- bare InP(110) surface, etch step *PH2 + *PH → *P + PH3(g) (PH3 forming from PH2 and a neighbouring PH; once the site has reacted with 3 HF), 1.47 nm² cell: RPBE//r2SCAN+rVV10 (remark: not checked against measurements; a higher saddle may lie on the way; the initial surface may have a lower form; the reference surface relaxed to a lower form; the saddle covers only a later part of the step) activation barrier 0.72 eV
- SiO2(101) (α-cristobalite, 4.9 Cl/nm²), etch step (*O)3SiCl + HCl(g) + H2O(g) → (*O)2SiCl2 + *OH + H2O(g) (HCl breaking the Si-O back bond, with H2O as the proton's relay), 1.63 nm² cell: r2SCAN+rVV10 (remark: this method missed its lab check on barriers) reaction barrier measured from the adsorbed initial state 1.54 eV, energy of the transition state with respect to the infinitely separated reactants 0.87 eV, backward activation energy E_a,b (adsorbed products as reference) 0.11 eV
- otherwise Cl-terminated Ge(001)-(2×1), reaction SiH3Cl(g) → SiH3* + Cl* (dissociative adsorption) at the two atoms of one dimer (bare Ge and bare Ge), 2.56 nm² cell: HSE06-D3(BJ)//r2SCAN+rVV10 (remark: r2SCAN+rVV10 missed its lab check on barriers) activation energy with respect to the adsorbed reactant 0.60 eV, E_TS − E(separated reactants) -0.24 eV, reverse activation barrier E_a(rev) 1.46 eV
- clean InN(10-10), reaction NH3(g) → NH2* + H* (dissociative adsorption; NH2 goes to the In atom and H to the N atom) at two top atoms that face each other across a trough (bare In and bare N), 1.61 nm² cell: rev-vdW-DF2//r2SCAN+rVV10 (remark: r2SCAN+rVV10 missed its lab check on barriers) activation energy with respect to the adsorbed reactant 0.13 eV, E_TS − E(separated reactants) -1.20 eV, reverse activation barrier E_a(rev) 0.29 eV
- hydroxylated monoclinic-phase ZrO2(-111) slab with 2.3 on-top OH, 2.3 bridging OH and 2.3 H2O per nm², reaction O-H* + Ta(NMe2)5 → O-Ta(NMe2)4* + HNMe2 (first ligand exchange), 1.33 nm² cell: RPBE//r2SCAN+rVV10 (remark: r2SCAN+rVV10 missed its lab check on barriers) activation energy with respect to the adsorbed reactant 1.14 eV, E_TS − E(separated reactants) 2.00 eV, energy barrier of the reverse surface reaction, from adsorbed products 0.75 eV
- β-Si3N4(0001) with 6.0 Si-H and 6.0 NH per nm², etch step (*N)2(*NH)SiH + HCl(g) → (*N)(*NH)SiHCl + *NH (HCl breaking the Si-N back bond (to *N)), 1.50 nm² cell: rev-vdW-DF2//r2SCAN+rVV10 (remark: r2SCAN+rVV10 missed its lab check on barriers) reaction barrier measured from the adsorbed initial state 1.24 eV, energy of the transition state with respect to the infinitely separated reactants 0.90 eV, backward barrier 0.13 eV
- bare Si(111)-(2×2) surface with adatoms, reaction Si(SiH3)4(g) → Si(SiH3)3* + SiH3* (dissociative adsorption; Si(SiH3)3 goes to the Si adatom and SiH3 to the Si rest atom) at an adatom and the nearest rest atom (bare Si and bare Si), 1.54 nm² cell: rev-vdW-DF2//r2SCAN+rVV10 (remark: r2SCAN+rVV10 missed its lab check on barriers) activation energy with respect to the adsorbed reactant 0.27 eV, E_TS − E(separated reactants) -0.37 eV, reverse activation barrier E_a(rev) 1.90 eV, energetic span of the reaction path (largest rise from any state to a later one) 0.27 eV
- bare (10-10) surface of wurtzite ZnO, reaction InMe3 → InMe2* + Me* (dissociative adsorption), 1.34 nm² cell: r2SCAN+rVV10 (remark: this method missed its lab check on barriers; a lower path may exist) activation energy with respect to the adsorbed reactant 0.60 eV, E_TS − E(separated reactants) -1.32 eV, reverse activation barrier E_a(rev) 0.75 eV
- (110)-oriented rutile SnO2 with a bare surface, ligand transfer O* + Hacnac → O-H* + acnac* (acnac = 4-iminopent-2-en-2-olate), which hands acnac to a top Sn atom (originally bonded to 5 O), 1.29 nm² cell: r2SCAN+rVV10 (remark: not checked against measurements; sensitive to the slab's thickness) reaction barrier with respect to the adsorbed reactant 0.28 eV, E_TS − E_separated reactants -2.50 eV, barrier height for the reverse reaction 0.53 eV
- (0001) surface of LaF3, ligand transfer F* + AlH(CH3)2 → H* + AlF(CH3)2, which hands H to a top La atom (originally bonded to 9 F), 1.33 nm² cell: ωB97M-V//r2SCAN+rVV10 (remark: r2SCAN+rVV10 missed its lab check on barriers; a higher saddle may lie on the way; a lower path may exist; other bonds change too; the barrier may be largely the molecule's release from another site; the saddle may be that of another motion) reaction barrier with respect to the adsorbed reactant 0.92 eV, E_TS − E_separated reactants -0.85 eV, transition-state energy relative to the adsorbed products 0.40 eV, E_a,overall (largest rise from any state to a later one, incl. desorption) 2.28 eV
- amorphous Si:H at 10 at.% H concentration (cell composition H12Si108), reaction Si-H + NH3 → Si-NH2 + H2 of one molecule with one Si-H bond, at one 1.5 Å bond picked as typical, with the attacked Si bonded to H at 1.50, Si at 2.30, Si at 2.32 and Si at 2.32 Å, and the leaving H to 1 Si: PBE0-D3(BJ) on r2SCAN+rVV10 geometries (remark: barely checked against measurements; a learned potential made the glass; other bonds change too; probably about 0.2 eV too low, to judge by coupled cluster on molecules; the highest of 2 saddles; includes the molecule's move from another atom, where it may react more easily) barrier to reaction from the molecule's energetically most favourable state beside the bond 1.60 eV
- amorphous CaMgSi2O6, reaction Si-O + NH3 → Si-NH2 + H-O of one molecule with one Si-O bond, at one 1.68 Å bond picked as typical, with the attacked Si bonded to 4 O, and the leaving O to 2 Si and 1 Mg at angles of 96° and 126° to the bond: r2SCAN+rVV10 (remark: barely checked against measurements; a learned potential made the glass; other bonds change too; probably about 0.2 eV too low, to judge by coupled cluster on molecules; the search is unsure in glasses with a metal; includes the molecule's move from another atom, where it may react more easily) barrier to reaction from the molecule's energetically most favourable state beside the bond 0.96 eV
- bare Al(111), reaction AlMe3 → AlMe2* + Me* (dissociative adsorption), 1.10 nm² cell: RPBE//r2SCAN+rVV10 (remark: r2SCAN+rVV10 missed its lab check on barriers) activation energy with respect to the adsorbed reactant 0.19 eV, E_TS − E(separated reactants) 0.35 eV, reverse activation barrier E_a(rev) 0.08 eV, energetic span of the reaction path (largest rise from any state to a later one) 0.35 eV
- H-covered 4H-SiC(0001) with bilayer steps, apart from the reacting sites, reaction GeH4(g) → GeH3* + H* (dissociative adsorption) at two neighbouring atoms of a step's edge (bare C and bare C), 2.62 nm² cell: r2SCAN+rVV10 (remark: this method missed its lab check on barriers; a spin crossing wasn't calculated; its electronic state is in doubt; the saddle covers only part of the step) activation energy with respect to the adsorbed reactant 0.12 eV, E_TS − E(separated reactants) -0.09 eV, reverse activation barrier E_a(rev) 3.50 eV, energetic span of the reaction path (largest rise from any state to a later one) 0.12 eV
- otherwise clean Si(001)-2×1 with a top layer of Ge, reaction Ga(C2H5)2* → GaC2H5* + H* + C2H4(g) (β-hydride elimination; the group's β H atom goes to a surface Ge atom that is three or more bonds from its site) at the two atoms of one dimer (Ge-Ga(C2H5)2 and Ge-H), 2.36 nm² cell: HSE06-D3(BJ)//r2SCAN+rVV10 (remark: not checked against measurements; the surface rearranged as it relaxed) activation energy 1.00 eV, reverse energy barrier from the product state before desorption 0.74 eV
- AlN(10-10) passivated with a single OH on every outermost Al and a single H on every outermost N, etch step *Al + *OH + HF(g) + H2O(g) → *Al-F + H2O(g) + H2O(g) (HF turning OH into H2O, with H2O as the proton's relay), 0.93 nm² cell: r2SCAN+rVV10 (remark: not checked against measurements; the surface is metastable, as it has a lower form) reaction barrier measured from the adsorbed initial state 0.39 eV, energy of the transition state with respect to the infinitely separated reactants -0.91 eV, backward activation energy E_a,b (adsorbed products as reference) 0.58 eV, effective activation energy E_a,eff (largest rise from any state to any subsequent state, desorption included) 1.06 eV
- bare InAs(110) surface, etch step (*As)2(*AsH)InBr → the surface without it + InBr(g) (InBr leaving; once the site has reacted with 1 HBr), 1.57 nm² cell: HSE06-D3(BJ)//r2SCAN+rVV10 (remark: not checked against measurements; the products lie above the transition state; the saddle covers only part of the step) activation barrier 2.40 eV, E_a,overall (largest rise from any state to a later one, incl. desorption) 2.98 eV
- amorphous Si2N2O with 1.7 × 10¹⁴ NH2/cm², 3.4 × 10¹⁴ OH/cm² and 3.4 × 10¹⁴ NH/cm², etch step (*NH)2(*O)Si(OH) + H2O(g) + H2O(g) → (*NH)(*O)Si(OH)2 + *NH2 + H2O(g) (H2O breaking the Si-N back bond, with a second H2O as the proton's relay), at the Si that starts bonded to O at 1.62, O at 1.66, N at 1.70 and N at 1.73 Å, whose 1.73 Å bond breaks, 1.18 nm² cell: HSE06-D3(BJ)//r2SCAN+rVV10 (remark: r2SCAN+rVV10 missed its lab check on barriers; its edge-sharing tetrahedra may be unusually reactive; one patch of a glass that a learned potential made; one site of one small amorphous model; the surface is metastable, as it has a lower form) reaction barrier measured from the adsorbed initial state 1.50 eV, energy of the transition state with respect to the infinitely separated reactants 0.10 eV, backward activation energy E_a,b (adsorbed products as reference) 1.52 eV
- GaN(0001) (0.75 ML NH2 + 0.25 ML NH3, occupying all Ga top sites), etch step *Ga + *NH2 + HF(g) + HF(g) → *Ga-F + HF(g) + NH3(g) (HF turning NH2 into NH3, with a second HF as the proton's relay), 1.05 nm² cell: RPBE//r2SCAN+rVV10 (remark: not checked against measurements; a barrierless path may exist; a higher saddle may lie on the way; the polar slab has an unscreened field; the saddle covers only a later part of the step) ΔE‡ relative to the initial state 1.79 eV, E_TS − E_separated reactants 0.70 eV